Simulation summary

crystal  case  functional  remark  result
CH₃F* → CH₃* + F* on the Si-terminated C54-TiSi₂(111) surface  -  r²SCAN+rVV10//rev-vdW-DF2  not checked against measurements  energy change of the surface reaction, each species adsorbed on its own -1.91 eV
model native oxide of Mo: a-MoO₃, 4.1 OH nm⁻²  reaction O-H* + Hf(NMe2)4 → O-Hf(NMe2)3* + HNMe2 (Hf(NMe2)4 = tetrakis(dimethylamido)hafnium) at a full inhibitor layer of ethanol (bound by EtOH + OH* → C2H5O* + H2O; 3.4 per nm²), in-plane cell area 1.46 nm²  optB88-vdW//r²SCAN+rVV10  not checked against measurements; a structure isn't fully relaxed; may be too low, as electrons probably enter the slab's coarsely sampled conduction band; one patch of a glass that a learned potential made  energy of the adsorbed products relative to the separated reactants -2.97 eV
hydroxylated m-ZrO₂(1̄11) surface (4.5 bridging OH/nm²)  reaction MoCl5 → MoCl4* + Cl* at a full inhibitor layer of butylphosphonic acid (bound by BuPO3H2 + OH* → PC4H10O3* + H2O; 4.5 per nm²), less one molecule per cell,, in-plane cell area 1.33 nm²  HSE06-D3(BJ)//r²SCAN+rVV10  not checked against measurements; a product has no bond to the surface, and might desorb; a surface atom is drawn up, over an unknown barrier; the reference layer relaxed to a lower form  energy of the adsorbed products relative to the separated reactants -1.94 eV
reaction SiClI2* → SiClI* + I* on Si-terminated ZrSi2(021) (axes c < a < b)  -  optB88-vdW//rev-vdW-DF2  not checked against measurements  energy change of the surface reaction, each species adsorbed on its own -0.86 eV
surface reaction chain-C6(ads) → 2 CCC(ads) on Rh(111)  chain-C6: a chain of bare carbon atoms  r²SCAN+rVV10//rev-vdW-DF2  not checked against measurements; the slab's lower magnetic state isn't used  energy change of the surface reaction, each species adsorbed on its own 0.09 eV
the reaction Ti(NH2)Br2* → TiBr2* + NH2* on N/Ti-terminated TiN(100)  -  r²SCAN+rVV10//rev-vdW-DF2  this method puts whole depositions too far uphill  energy change of the surface reaction, each species adsorbed on its own 1.12 eV
bare Cu(111)  reaction RuO4 → RuO3* + O* at a full inhibitor layer of benzenethiol (bound by PhSH → C6H5S* + ½ H2; 5.4 per nm²), less one molecule per cell,, 1.48 nm² cell  r²SCAN+rVV10  not checked against measurements; the inhibitors move aside, over an unknown barrier  energy of the adsorbed products relative to the separated reactants -2.51 eV
otherwise H-covered Si(110)  reaction SbH3(g) → SbH2* + H* (dissociative adsorption) at two top atoms that surface each other across a trough (bare Si and bare Si), 1.25 nm² cell  r²SCAN+rVV10  not checked against measurements  product energy referenced to the separated reactants -2.70 eV
the reaction CH3C(CH2)N* + O* → CH3C(CH)N* + OH* on Mo(111)  -  optB88-vdW//rev-vdW-DF2  not checked against measurements  energy change of the surface reaction, each species adsorbed on its own -0.03 eV
otherwise clean GaAs(001)-β2(2×4)  reaction Ga(CH3)2* → GaCH3* + CH3* (decomposition of an adsorbed fragment; the group's CH3 moves to a surface Ga atom that is two bonds from its site, and its Ga atom bonds to a surface As atom that is bonded to its site) at a threefold atom at the trench's edge and the dimer atom that it bears (Ga-CH3 and As-Ga(CH3)2), 2.55 nm² cell  r²SCAN+rVV10  not checked against measurements; the surface rearranged as it relaxed  Δ_rE 0.34 eV; ΔE_r (product at best site found) -0.20 eV
surface reaction CH₃C(CH₂)O(ads) + O(ads) → CH₃C(CH)O(ads) + OH(ads) on Ru(0001)  -  optB88-vdW//rev-vdW-DF2  not checked against measurements  energy change of the surface reaction, each species adsorbed on its own 0.36 eV
non-crystalline Ta₂O₅ with 4.7 surface OH groups per square nanometer  reaction [C4H9S]* + Ru(EtCp)2 → EtCp* + [C4H9S]Ru(EtCp) (Ru(EtCp)2 = bis(ethylcyclopentadienyl)ruthenium) at a full inhibitor layer of butanethiol (bound by BuSH + OH* → C4H9S* + H2O; 3.1 per nm²), less one molecule per cell,, in-plane cell area 1.27 nm²  ωB97M-V//r²SCAN+rVV10  not checked against measurements; one patch of a glass that a learned potential made; the slab has a lower form  overall reaction energy, separated reactants to separated products 1.46 eV